DFT-HSE06 predicts that CuSiSr (P6$_3$/mmc) has a density of states within about 0.2 eV of the Fermi level of 0.408 states/eV per atom.
DFT-PBEsol predicts that TaV5 (Cmmm) has a density of states within about 0.2 eV of the Fermi level of 1.617 states/eV per atom, a shear modulus (Hill average) of 39.99 GPa, a Young's modulus (Hill average) of 112.3 GPa, a Drude plasma energy (mean over directions) of 6.439 eV, a resistivity times mean free path, ρλ (mean over directions) of 4.569 10⁻¹⁶ Ω m² and a Poisson's ratio (Hill average) of 0.405.